Simulation summary

InGa₂Al₃As₄Sb₂ [Cm] by DFT (r2SCAN) -> mean atomic volume 25.8 Å^3/atom
Zr₂VC₂N [P3̄m1] by DFT (r2SCAN) -> D_calc 6.629 g/cc, mean distance to the closest neighbouring atom 2.222 angstrom, a 3.198 angstrom, c 7.677 angstrom, mean distance d_avg of the 6 nearest atoms from the V site 2.169 angstrom
SrPdF₆ [R3̄m] by PET-MAD-S 1.6+D3(BJ) (machine-learned potential) -> min. optical phonon freq. at Γ (imag. as negative) -100.1 cm-1
RhSn₂ [I4/mcm], +3% biaxial strain in the (110) plane by WC (remark: without LO-TO splitting) -> top zone-centre optical mode 195 cm-1
HfMo₄Se₁₀ [P3̄m1] by hybrid DFT (HSE06) -> computed VBM–CBM gap 0.00 eV
Al₃PSb₂ [P3m1], -1.6% uniaxial strain along [0001] by DFT (r2SCAN) -> mean atomic volume 26.1 Å^3/atom
pyrite-type MgO₂, -4.5% biaxial strain in the (001) plane, other dimensions held by hybrid DFT (HSE06) -> mean distance to the closest neighbouring atom 1.627 angstrom, minimum distance from O to its nearest neighbors 1.442 angstrom, d_max from O to its first coordination shell 1.442 angstrom
Co2NiSi6 [P-3m1] by hybrid DFT (HSE06) -> computed VBM–CBM gap 0.00 eV